Calculated properties

Compound	System	Method	Remark	Result
CHOH(a) → COH(a) + H(a) on the Si-terminated (111) face of TiSi2, Strukturbericht C54	-	r2SCAN+rVV10//rev-vdW-DF2	the same calculation in rev-vdW-DF2 missed its lab check	energy barrier for the surface reaction from the adsorbed initial state 0.78 eV
WBr4(a) → WBr3(a) + Br(a) on the W(110) facet	-	r2SCAN+rVV10//rev-vdW-DF2	the same calculation in rev-vdW-DF2 missed its lab check; the barrier may be too low, as DFT didn't follow the whole path; a reactant or product has no intact minimum	energy barrier for the surface reaction from the adsorbed initial state 0.18 eV
the reaction Ru(EtCp)(dmpd)* → Ru(EtCp)* + dmpd* on Ru(0001)	dmpd: 2,4-dimethylpentadienyl	RPBE//rev-vdW-DF2	an adsorbed state has a lower form, perhaps behind a barrier; only an estimate, as no saddle converged; the reactant is unbound in this method, so this means little	energy barrier for the surface reaction from the adsorbed initial state 0.89 eV
H2O(a) → OH(a) + H(a) on the Cu(111) facet	-	r2SCAN+rVV10//rev-vdW-DF2	the same calculation in rev-vdW-DF2 missed its lab check	energy barrier for the surface reaction from the adsorbed initial state 1.18 eV; energy of the activated complex relative to the reactant in the gas phase 0.73 eV
the reaction star-C4* → CCC* + C* on Rh(111)	star-C4: three bare carbon atoms around a fourth	optB88-vdW//rev-vdW-DF2	the same calculation in rev-vdW-DF2 missed its lab check	energy barrier for the surface reaction from the adsorbed initial state 0.63 eV
the reaction Al(CH3)2Cl* → Al(CH3)2* + Cl* on Ni(111)	-	rev-vdW-DF2	this method missed its lab check; a bond is so stretched that an adsorbate may be little more than its pieces; a pose with a barely broken bond is lower; the path may not begin at the reactant's pose; it probably has a faster way to split	energy barrier for the surface reaction from the adsorbed initial state 0.02 eV
elementary step Mo(cyclo[CCHCHCHCH])(ads) → Mo(ads) + cyclo[CCHCHCHCH](ads) on the Mo(321) surface	-	RPBE//rev-vdW-DF2	-	energy barrier for the surface reaction from the adsorbed initial state 0.11 eV
dissociation of adsorbed SiHBr into adsorbed SiH and Br on Mo/Si-terminated tetragonal MoSi2(110)	-	rev-vdW-DF2	this method missed its lab check	energy barrier for the surface reaction from the adsorbed initial state 0.17 eV
reaction H2* → 2 H* on Sc/Si-terminated ScSi(010) (axes c < a < b)	-	optB88-vdW//rev-vdW-DF2	the same calculation in rev-vdW-DF2 missed its lab check; the program warned about an electronic state	energy barrier for the surface reaction from the adsorbed initial state 0.59 eV; energy of the activated complex relative to the reactant in the gas phase 0.37 eV
reaction IrCp(CO)2* → IrCp(CO)* + CO* on Ir(111)	-	r2SCAN+rVV10//rev-vdW-DF2	the same calculation in rev-vdW-DF2 missed its lab check	energy barrier for the surface reaction from the adsorbed initial state 0.30 eV; energy of the activated complex relative to the reactant in the gas phase -3.79 eV
the reaction MoO2(NH3)Cl* → MoO2(NH3)* + Cl* on Mo/N-terminated β-Mo2N(001)	-	rev-vdW-DF2	this method missed its lab check; the barrier may be too low, as DFT didn't follow the whole path	energy barrier for the surface reaction from the adsorbed initial state 0.45 eV
Al(CH3)3* dissociation into Al(CH3)2* and CH3* on the Al-terminated θ-CuAl2(001) surface	-	RPBE//rev-vdW-DF2	-	energy barrier for the surface reaction from the adsorbed initial state 0.29 eV; energy of the activated complex relative to the reactant in the gas phase 0.08 eV
SiCl3OCH(CH2N(CH3)2)(CH3)* → dmap* + SiCl3* on Ni-terminated δ-Ni2Si(100) (b < a < c)	dmap: 1-dimethylamino-2-propoxide	RPBE//rev-vdW-DF2	it probably has a faster way to split; DFT didn't follow the whole path	energy barrier for the surface reaction from the adsorbed initial state 1.22 eV; energy of the activated complex relative to the reactant in the gas phase 1.24 eV
the reaction AlH2* → AlH* + H* on Al-terminated Al3Ta(110)	-	optB88-vdW//rev-vdW-DF2	the same calculation in rev-vdW-DF2 missed its lab check; the saddle has no imaginary mode on a rigid slab; the top lies below the separated reactants or products	energy barrier for the surface reaction from the adsorbed initial state 0.47 eV
the reaction WOF2* → WF2* + O* on Si-terminated tetragonal WSi2(112)	-	optB88-vdW//rev-vdW-DF2	the same calculation in rev-vdW-DF2 missed its lab check	energy barrier for the surface reaction from the adsorbed initial state 0.63 eV; energy of the activated complex relative to the reactant in the gas phase -2.77 eV
reaction Ti(N(CH3)2)2* → Ti(CH3NCH2)(N(CH3)2)* + H* on N/Ti-terminated TiN(100)	-	r2SCAN+rVV10//rev-vdW-DF2	the same calculation in rev-vdW-DF2 missed its lab check; the barrier may be too low, as DFT didn't follow the whole path	energy barrier for the surface reaction from the adsorbed initial state 0.44 eV
splitting of SiFCH3* into CH3* and SiF* on the NbSi2(10-12) surface with silicon as the outermost layer	-	RPBE//rev-vdW-DF2	-	energy barrier for the surface reaction from the adsorbed initial state 1.11 eV
ring opening of adsorbed cyclo[CCCHCHCH] to adsorbed CCHCHCHC on the mixed Al/Rh-terminated RhAl(110) surface	-	r2SCAN+rVV10//rev-vdW-DF2	the same calculation in rev-vdW-DF2 missed its lab check	energy barrier for the surface reaction from the adsorbed initial state 0.95 eV
reaction Al(C2H5)3* → Al(C2H5)2* + C2H5* on Al/Ni-terminated NiAl(110) precovered with 3.0 (Cp) per nm²	slab cell with a surface area of 1.64 nm²	optB88-vdW//rev-vdW-DF2	the same calculation in rev-vdW-DF2 missed its lab check on clean surfaces' barriers	energy barrier for the surface reaction from the adsorbed initial state 1.39 eV; energy of the activated complex relative to the reactant in the gas phase 0.28 eV
reaction Me-amd* → CH3CNCH3* + CH3N* on Si-terminated MnP-type RhSi(011) (axes b < a < c)	Me-amd: N,N'-dimethylacetamidinate	r2SCAN+rVV10//rev-vdW-DF2	the same calculation in rev-vdW-DF2 missed its lab check	energy barrier for the surface reaction from the adsorbed initial state 1.10 eV
splitting of chemisorbed CH3N(CH3)CH2CHN(CH3)CH3 into adsorbed CH3N(CH3)CH2CHN(CH2)CH3 and a hydrogen adatom on Si-terminated NiSi2(111)	-	RPBE//rev-vdW-DF2	-	energy barrier for the surface reaction from the adsorbed initial state 1.11 eV
the reaction CH3CCH* → CH2CCH* + H* on Si-terminated TaSi2(10-12)	-	rev-vdW-DF2	this method missed its lab check	energy barrier for the surface reaction from the adsorbed initial state 0.65 eV; energy of the activated complex relative to the reactant in the gas phase -1.86 eV
surface reaction CHNH_ads → CH_ads + NH_ads at the Al/Sc-terminated (111) surface of Al3Sc	-	optB88-vdW//rev-vdW-DF2	the same calculation in rev-vdW-DF2 missed its lab check	energy barrier for the surface reaction from the adsorbed initial state 0.68 eV
SiHCl2* ⟶ SiHCl* + Cl* dissociation on the mixed Ru/Si-terminated (110) facet of RuSi (CsCl type)	-	r2SCAN+rVV10//rev-vdW-DF2	the same calculation in rev-vdW-DF2 missed its lab check	energy barrier for the surface reaction from the adsorbed initial state 0.78 eV
the reaction CH3OH* → CH2OH* + H* on Pt(111)	-	rev-vdW-DF2	this method missed its lab check	energy barrier for the surface reaction from the adsorbed initial state 0.64 eV; energy of the activated complex relative to the reactant in the gas phase 0.06 eV